the reactant complex of the gas-phase reaction Ta(N(CH3)2)5 + SiH3OH → Ta(N(CH3)2)4(OSiH3) + HN(CH3)2 (singlet; second reactant: a molecular model of a lone silanol, in its smallest model; surface modeled: silica) was studied in PBE0-D3(BJ)//ωB97X-D3(BJ) (remark: not checked against measurements), where its relative enthalpy ΔH at 298 K (isolated reactants taken as zero) equals -20.2 kJ mol⁻¹.
The band of the antisymmetric N-C stretch of CH3 bonded to N (mixed with the rock of CH3 bonded to N; the lower in wavenumber of 2 such; one mode per cell) at the reacting site after the step O-Mo(NMe2)3* → O-MoH(NMe2)2* + MeN=CH2 (earlier: Mo(NMe2)4 binds at O-H and loses NMe2 as HNMe2) on alpha-cristobalite SiO2 (101) surface carrying 4.9 × 10¹⁴ single silanols/cm² (lateral cell size 1.6 nm²) was studied in r²SCAN+rVV10 (remark: such values missed their lab check in r2SCAN+rVV10; the product may have lower forms), where its vibrational frequency in the harmonic approximation equals 1021 cm-1 and its ω_harm (D in place of H) equals 807 cm-1.
Within DD-PBE0, oxygen vacancy (V_O) in amorphous indium silicon zinc oxide with In:Si:Zn = 3:1:2 (mean across sites) (remark: a learned potential made the glass; not checked against measurements) is found to have a minimum activation energy for a single vacancy jump, charge state +2 of 0.76 eV.
F on O's site next to Sr on Hf's site in HfZrO4 (space group Pc) (an ordered alloy, in its lowest form at each charge) was studied in DFT-HSE06 (remark: not checked against measurements), where its transition level (1−/3−) above E_v equals 5.46 eV, its pressure coefficient of the (-1/-3) charge transition level with respect to the valence band edge equals 9 meV/GPa and its d(E_C − E_T)/dp, -1/-3 level equals 1 meV/GPa.
Within r²SCAN on HSE06 geometries, a Tc_Si center in zinc-blende SiGe (space group F-43m, cubic) (an ordered alloy, charge 0, spin 1/2, about D2d symmetry, nucleus: Si with 4 Ge at 2.40 to 2.41 Å, 3.93 Å from the atom with the most spin, mean of 8 alike) (remark: the isotropic part lacks core polarization) is found to have a Si-29 contact hyperfine constant of -1.22 MHz and an anisotropic part b of the silicon-29 hyperfine interaction (where A∥ = a + 2b) of -0.52 MHz.
Mg_Hf–Sc_Hf in monoclinic HfO2 (space group P21/c, monoclinic) (energetically preferred configuration in each charge state) was studied in DFT-r2SCAN (remark: not checked against measurements), where its defect relaxation volume for q = 0 equals 1.2 Å^3.
the reaction HI* → H* + I* on Si-terminated tetragonal WSi2(112) precovered with 14.5 F per nm² (1.24 nm² cell) was studied in harmonic transition-state theory on optB88-vdW//rev-vdW-DF2 (remark: the same calculation in rev-vdW-DF2 missed its lab check on clean surfaces' barriers; the surface itself rearranges; the layer rearranges into a lower form than its reference; the layer has a lower arrangement that the search missed; counts from the reactant's rearranged layer; the top may be too high, as its layer is in a higher form than the reactant's; may include a further rebuilding of the surface), where its log10 of the forward rate constant in s⁻¹ at 200 °C equals 5.1, its log10 of the forward rate constant in s⁻¹ at 300 °C equals 6.2 and its log10 of the forward rate constant in s⁻¹ at 400 °C equals 7.0.
A Ga atom (bonded to 4 O; 3.60 Å from the defect) at an O vacancy holding one H (charge +1; as H on metal; the missing O was bonded to 1 In and 2 Ga; nearest metals Ga at 1.6 Å, Ga at 2.8 Å, In at 2.8 Å, In at 2.9 Å and Zn at 3.2 Å) in In-Ga-Zn oxide (amorphous, 1:2:1 metal atomic ratio) was studied in LAK on r²SCAN geometries (remark: such values missed their lab check; a learned potential made the glass), where its ⁷¹Ga C_Q equals 31.8 MHz.
An Os_Zr center in monoclinic ZrO2 (space group P21/c, monoclinic) (charge 0, spin 1, about C1 symmetry, nucleus: O with 1 Os at 2.04 Å and 2 Zr at 2.11 to 2.18 Å, 2.04 Å from the atom with the most spin) was studied in r²SCAN on HSE06 geometries, where its oxygen-17 quadrupole coupling constant (QCC) equals -4.49 MHz and its Voronoi spin population of the atom equals 0.065 electrons.
A Ga atom (bonded to 5 O at 1.82 to 2.03 Å) in amorphous Ga-Zn mixed oxide with a molar Ga-to-Zn ratio of 2:1 (undefected host, quenched structure no. 3) was studied in HSE06 on r²SCAN geometries (remark: such values missed their lab check; a learned potential made the glass), where its ⁷¹Ga C_Q equals -12.9 MHz.
Within PBEsol ΔSCF on r²SCAN+rVV10 geometries, a surface Ni atom (bonded to 4 Si, and to N of the adsorbate; 0.3 Å above the adsorbate-free surface's top heavy atom) beside reacted Ta(NMe2)5 (split into C8H24N4Ta (on Ni and Si) and C2H6N (on Ni and Si)) on bare (010) surface of NiSi (space group Pnma, b < a and b < c) (0.44 nm⁻² coverage) (remark: its lab check passed, but had no case like this; the thin slab distorts; the surface is metastable, as it has a lower form; other products may be lower) is found to have a Ni 2p3/2 chemical shift referenced to the substrate's own Ni 2p3/2 line of -0.87 eV.
Within DFT-r2SCAN, an O atom (bonded to 1 In and 2 Ga; 3.34 Å from the defect) at interstitial H (charge -1; as H on metal; nearest metals Ga at 1.5 Å, Ga at 2.5 Å, Ga at 3.0 Å, Ga at 3.1 Å and Ga at 3.3 Å) in amorphous In-Ga oxide (In:Ga = 1:2) (remark: such values missed their lab check; a learned potential made the glass; usually not the lowest form at this charge) is found to have a ¹⁷O QCC (C_Q) of 5.42 MHz and an asymmetry parameter η of the electric field gradient tensor of 0.73.
F at the [1-100](11-24) STGB in hcp Ru (tilt axis [1-100], boundary plane (11-24)) (solute on the Ru site 0.8 Å away from the interface plane, boundary area of 0.65 nm² per solute atom) was studied in DFT-r2SCAN (remark: this method missed its lab check), where its energy change on moving the solute from a substitutional site in bulk Ru to the segregation site equals -1.88 eV.
Within binary-encounter-Bethe (BEB) theory on G0W0 levels//ωB97X-D3(BJ), gaseous RuMeF3 (name: trifluoro(methyl)ruthenium) (remark: not checked against measurements; a ground state's spin is unsure) is found to have an electron collisional ionisation rate coefficient in a Maxwellian plasma with kT_e = 2 eV of 1.2e-16 m³/s, an electron collisional ionisation rate coefficient in a Maxwellian plasma with kT_e = 3 eV of 1.2e-15 m³/s, an electron collisional ionisation rate coefficient in a Maxwellian plasma with kT_e = 5 eV of 1e-14 m³/s and an electron collisional ionisation rate coefficient in a Maxwellian plasma with kT_e = 10 eV of 6.4e-14 m³/s.
substitutional Fe on the Zr site in freestanding 1T-ZrSe2 monolayer was studied in dielectric-dependent range-separated hybrid r²SCAN (remark: such values missed their lab check), where its double acceptor level (1−/2−) above E_v equals 1.51 eV, its double acceptor level (1−/2−) below E_c equals 0.32 eV and its CTL (-1/-2) w.r.t. vacuum equals -4.99 eV.
A Pb_Zn center in Zn4SeS3 (space group P-43m, cubic) (atomically ordered alloy) was studied in G0W0@r²SCAN + r²SCAN relaxation energies (remark: spin-orbit coupling matters here, and is left out; the host's gap may be too narrow; not converged with the cell's size; not checked against measurements), where its double donor level (2+/1+) above E_v equals 0.69 eV and its donor level (1+/0) above E_v equals 1.15 eV.